Computed values

r²SCAN predicts that an O atom (of a hydroxyl; neighbours Ga at 1.88 Å (which has 4 O), Ga at 2.12 Å (5 O), In at 2.39 Å (6 O); H at 0.999 Å; 1.0 Å from the defect) at interstitial H (charge +1; as a hydroxyl; nearest metals Ga at 2.3 Å, Ga at 2.3 Å, Ga at 2.5 Å, Ga at 2.9 Å and In at 3.2 Å) in amorphous ternary oxide containing indium and gallium in a mole ratio of 1 to 1 (remark: not checked against measurements; a learned potential made the glass; without the cell's charged background, about 0.2 eV higher per unit of positive charge; with the core hole its sign may differ) has an initial-state O 1s core-level binding energy shift relative to the O average in the defect-free film of 0.73 eV and an O 1s binding energy shift without final-state effects, relative to the same atom in the absence of the defect of 1.00 eV.

a collision-limit estimate on ωB97M-V//PBE0-D3(BJ) with Lindemann falloff predicts that the gas-phase reaction AlH2(CH3O) → AlH(CH3O) + H (remark: not checked against measurements) has a log10 of the upper limit to the rate constant in s⁻¹ at 300 °C in 100 Pa of N2 of -16.1.

rev-vdW-DF2//r²SCAN+rVV10 gives PhSH adsorbed on hydroxylated anatase TiO2(001), with 4.7 terminal OH per nm² (not dissociated, surface concentration 0.78E14 cm-2) (remark: not checked against measurements; the real surface's reconstruction is left out) a binding energy to the surface (negative if bound) of -0.72 eV.

HSE06 on r²SCAN geometries gives a Ga atom (neighbours O at 1.81, 1.83 and 1.89 Å; H at 1.67 Å; nearest metal Zn at 3.01 Å; 1.67 Å from the defect) at an O vacancy holding two H (charge +2; as one H on metal and a hydroxyl; the missing O was bonded to 2 In and 1 Ga; nearest metals Ga at 1.9 Å, In at 2.0 Å, In at 2.3 Å, Ga at 3.3 Å and Zn at 3.6 Å) in amorphous InGaZnO4 (cooled at 3 K/ps) (remark: such values missed their lab check; a learned potential made the glass) a quadrupole interaction constant C_Q of the ⁷¹Ga nucleus of -14.6 MHz and an asymmetry parameter η of the electric field gradient tensor of 0.71.

HSE06 gives Hf0.5Zr0.5O2:Pb (9.38 cat%) in the monoclinic P21/c phase with compensating V_O on 4.69% of sites (zero stress, one Zr15Hf14Pb3O61 special quasirandom structure (SQS)) a mean static k value at fixed strain of 21.0, a smallest principal component of the clamped static dielectric tensor of 18.5, an intermediate principal static dielectric constant at constant strain of 21.1 and a largest principal static εr at constant strain of 23.4.

ωB97M-V/SMD//B3LYP-D4 predicts that the first transition state in the aqueous cleavage of the Si-O bond of Si(OSi(OH)3)2F-OSi(OH)3 (a cluster model of SiO2) by HF (3 further explicit waters, etchant at 1 mol/L, associative path; at this point: Si-F forms and H transfer) has a Wiberg bond order between the central Si and the leaving O of 0.70, a net atomic charge of the silicon centre from intrinsic atomic orbitals of 1.99 e, an intrinsic atomic orbital (IAO) charge of the departing oxygen of -1.01 e and a WBI(Si–F, forming) of 0.22.

rev-vdW-DF2 predicts that the C_Se substitution with a neighbouring V_Se on the far side of free-standing 1L 2H-WSe2 has a lowest-energy charge state for a mid-gap Fermi level of 0.00 e.

B2GP-PLYP-D3(BJ)//ωB97X-D3(BJ) predicts that F atom elimination from WF3(OH) upon gas-phase electron capture to leave the WF2(OH)⁻ anion (remark: not checked against measurements) has a thermodynamic threshold energy at 0 K of 4.45 eV.

r²SCAN+rVV10 gives the band of the antisymmetric Hf-Cl stretch of Cl bonded to Hf (one mode per cell) at the reacting site after the step O-H* + HfCl4 → O-HfCl3* + HCl on hydroxyl-covered (0001) face of alpha-Al2O3 with 15.3 bridged OH groups/nm² (lateral cell size 1.4 nm²) (remark: the product may have lower forms) an average length of the bonds undergoing the stretching vibration of 2.406 angstrom and a Cartesian interatomic force constant along the bond of 9.1 eV/Å².

PBEsol ΔSCF on r²SCAN+rVV10 geometries gives a surface Hf atom (bonded to 6 O, and to O of the adsorbate; 1.8 Å below the adsorbate-free surface's top heavy atom) beside the adsorbed product of the step O-MoF5* + H2O → O-MoF4(OH)* + HF (earlier: MoF6 binds at O-H and loses F as HF) on hydroxylated monoclinic HfO2(-111) surface (2.3 terminal OH/nm², 2.3 bridging OH/nm²) (adsorbed at a surface density of 0.76 × 10¹⁴ per cm²) (remark: its lab check passed, but had no case like this; the product may have lower forms; less sure for a transition metal in a compound) a Hf 4f7/2 core-level shift with respect to the substrate line of 0.15 eV.

RPBE//rev-vdW-DF2 predicts that the reaction 3 MoO2F2(g) + 2 CH3CH2I(g) → Mo(s) + 2 MoOF3(g) + 4 CO(g) + 5 H2(g) + 2 I(g) (remark: this method missed its lab check, putting depositions too far uphill) has a reaction energy (electronic) of 11.67 eV, a reaction Gibbs energy at 200 °C with all gaseous species at partial pressures of 1 bar of 5.44 eV, a reaction Gibbs energy at 300 °C with all gaseous species at partial pressures of 1 bar of 4.36 eV and a reaction Gibbs energy at 400 °C with all gaseous species at partial pressures of 1 bar of 3.29 eV.

rev-vdW-DF2 gives Ir(CH2CHCHCH2)Cp adsorbed on Ir(111) a ΔZPE of adsorption of -0.04 eV, a net Bader charge of the adsorbate of 0.42 e, a change in work function due to adsorption of one adsorbate per 1.61 nm² of -1.71 eV and a highest harmonic vibrational frequency of the adsorbate of 3167 cm-1.

r²SCAN+rVV10 gives the reaction GeCl2(g) → GeCl2* (addition to dangling bonds; the Ge atom bridges the two sites) at neighbouring atoms of two dimers in one row (bare Ge and bare Ge) on bare Si(001)-2×1 surface (2.36 nm² slab cell) (remark: this method missed its lab check on barriers; a state with two lone dangling bonds may have a lower, spin-polarized form; no saddle was found) an activation energy relative to the initial point of the path of 0.00 eV.

ωB97M-V//ωB97X-D3(BJ) gives the gas-phase dissociation RhCp(PF3) → Rh(PF3) + Cp (remark: not checked against measurements; a ground state's spin is unsure) an energy required to break the bond at T = 0 K of 2.78 eV.

LDA gives rutile TiO2–SiO2 with (001) superlattice ordering (3 and 1 cation planes in turn, stress-free, space group Amm2) (remark: not checked against measurements) a calculated bandgap energy of 1.62 eV.

r²SCAN-D4//ωB97X-D3(BJ) gives the gas-phase dissociative ionization e⁻ + PdMe → Pd⁺ + CH3 + 2 e⁻ (remark: not checked against measurements) a thermodynamic threshold energy at 0 K of 10.42 eV.

PBEsol gives polar orthorhombic (Pca21) Hf0.5Zr0.5O2 with Ti on 6.25% of the cation sites ((111) film at -2% biaxial strain, one quasi-random Hf15Zr15Ti2O64 cell, uniform polarization reversal with oxygen crossing the cation planes, through Pbcm) (remark: the same calculation in r2SCAN+rVV10 missed its lab check; real films switch at far lower fields) an intrinsic coercive field for forward switching, from the steepest slope of the energy path of 15.1 MV/cm and an Ec,int from the path's maximum slope, backward direction of 14.6 MV/cm.

CCSD(T)//PBE0-D3(BJ) gives the gas-phase reaction ZnMe(dmp) → ZnMe + dmp (dmp: 3-dimethylaminopropyl) (remark: not checked against measurements) an enthalpy of bond dissociation at 298 K of 350.6 kJ mol⁻¹.

r²SCAN-D4//ωB97X-D3(BJ) gives the gas-phase dissociation SnMe3(NCO) → SnMe2(NCO) + CH3 (remark: not checked against measurements) an energy required to break the bond at T = 0 K of 2.65 eV.

rev-vdW-DF2//r²SCAN+rVV10 predicts that the reaction BuCCH → C6H9* + H* (by C-H scission, with the H going to the surface's N; BuCCH = 1-hexyne) on TiN (100), bare (lateral cell area: 1.16 nm²) (remark: not checked against measurements) has a reaction energy from the separated reactants to the adsorbed products of -0.06 eV.

scalar-relativistic r²SCAN predicts that an isolated system of one neutral neon atom and one neutral tantalum atom (spin-polarized (unrestricted), lowest state found) has an expectation value of S² at a separation of 2 Å of 3.78, an expectation value of S² at a separation of 2.2 Å of 3.79, an expectation value of S² at a separation of 2.4 Å of 3.79, an expectation value of S² at a separation of 2.6 Å of 3.79, an expectation value of S² at a separation of 2.8 Å of 3.79 and an expectation value of S² at a separation of 3 Å of 3.79.

ωB97M-V/SMD//B3LYP-D4 gives the fourth transition state in the aqueous cleavage of the Si-O bond of SiF3-OB(OH)3⁻ (a cluster model of borosilicate glass) by acid hydrolysis with H3O⁺ (3 further explicit waters, etchant at 1 mol/L, associative path; at this point: Si-O breaks) a Wiberg bond order between the central Si and the leaving O of 0.24, a net atomic charge of the silicon centre from intrinsic atomic orbitals of 2.05 e and an intrinsic atomic orbital (IAO) charge of the departing oxygen of -0.72 e.

PBEsol gives ferroelectric HfO2 (space group Pca2_1) doped with lanthanum at 12.5% of the cation sites in clusters of neighboring atoms and compensated by vacancies at 3.12% of the oxygen sites (no applied stress or strain, modeled with a Hf28La4O62 cell) (remark: not checked against measurements; the polar phase is strongly distorted) a direction-averaged optical permittivity of 5.04.

r²SCAN+rVV10 gives Mo(C6H6)2 adsorbed on a full inhibitor layer of aniline (bound by aniline → C6H6N* + ½ H2; 2.0 per nm²), less one molecule per cell, on clean (110) facet of W (lateral cell area: 1.48 nm²) (remark: not checked against measurements; a structure isn't fully relaxed) an adsorption energy for molecular (undissociated) adsorption, negative if favourable of -4.06 eV.

G0W0@r²SCAN + r²SCAN relaxation energies gives a P atom occupying a Si lattice site in alpha-trisilicon tetranitride (6c Wyckoff site, 4 N neighbors, mean distance 1.73 Å) (remark: the host's gap may be too narrow; not converged with the cell's size; not checked against measurements) a (+/-) CTL above the VBM of 4.63 eV.

ωB97X-D3(BJ) gives the pre-reactive complex for gas-phase ligand exchange between TaI5 and SiH3N(CH3)2 to give Ta(N(CH3)2)I4 and SiH3I (spin-zero state) a tantalum–iodine distance for the bond that the reaction cleaves of 2.68 angstrom, a Ta-I MBO (bond broken on reaction) of 1.17, a silicon–nitrogen distance for the bond that the reaction cleaves of 1.81 angstrom, a Si-N MBO (bond broken on reaction) of 0.86, a Ta–N distance (bond formed in the reaction) of 2.49 angstrom and a tantalum-nitrogen bond order from Mayer analysis for the bond that the reaction forms of 0.33.

r²SCAN+rVV10 predicts that a substrate-free ZrO2 film with a thickness of 2 cation layers, cut parallel to the (100) plane of the polar Pca21 crystal (c as the polar axis, unpassivated) (remark: not checked against measurements; the film left that phase as it relaxed, and what it became depends on the search) has a layer-averaged bond length for cation layer 1 (layer 1 outermost, both faces averaged) of 2.025 angstrom.

HSE06 gives an As atom occupying a Sn lattice site in tetragonal rutile stannic oxide (charge state +1) a d(As–O) for the 4 closest O atoms of 1.87 angstrom, a force constant k of the As–O stretch (4 nearest O atoms) of 4.9 eV/Å², a d(As–O) for the 5th–6th nearest O atoms of 1.89 angstrom and a bond-stretching force constant k between As and its 5th through 6th closest O atoms of 3.3 eV/Å².

r²SCAN+rVV10 predicts that SiH2(NEt2)2 adsorbed on bare bixbyite Y2O3(111) (coverage 0.52 per nm², intact) has a net Bader charge of the adsorbate of 0.00 e and an adsorption-induced vacuum level shift of -0.06 eV.

r²SCAN predicts that an O atom (bonded to 1 In and 3 Zn; 3.60 Å from the defect) at interstitial H (charge +1; as a hydroxyl; nearest metals Zn at 2.5 Å, Zn at 2.6 Å, In at 2.6 Å, In at 2.6 Å and In at 2.8 Å) in amorphous In-Ga-Zn-O (In:Ga:Zn = 5:1:6) (remark: not checked against measurements; a learned potential made the glass; without the cell's charged background, about 0.2 eV higher per unit of positive charge; with the core hole its sign may differ) has an initial-state O 1s core-level binding energy shift relative to the O average in the defect-free film of 0.38 eV and an O 1s binding energy shift without final-state effects, relative to the same atom in the absence of the defect of 0.13 eV.

harmonic transition-state theory on RPBE//rev-vdW-DF2 gives the TiH(CH3)Cl2* → Ti(CH3)Cl2* + H* step on the Al-terminated γ-TiAl(110) slab a log10(kf/s⁻¹) at 200 °C of 8.6, a log10(kf/s⁻¹) at 300 °C of 9.5 and a log10(kf/s⁻¹) at 400 °C of 10.2.

r²SCAN gives a free-standing 1.1 nm thick (111) film of Rh (space group Fm-3m) (5 atomic layers, with 8 N atoms/nm² adsorbed in an ordered layer on the top face, 300 K, current along [10-1]) (remark: not checked against measurements; magnetic here, unlike the bulk, perhaps spuriously; functionals differ widely on its moments; the adsorbed layer is unstable against desorbing as molecules) a ballistic conductance per unit width of 22.2 G₀/nm, a specific ballistic conductance Gb/A of 1.56 ×10¹⁵ S/m², a per-area ballistic conductance ratio (G/A)/(G/A)_bulk of 0.676, a fraction of bulk conductivity at the same constant scattering time of 0.433, a percentage of ballistic conductance carried by majority-spin electrons of 47 % and a ballistic conductance normalised by that of the bare film for the same transport direction of 0.883.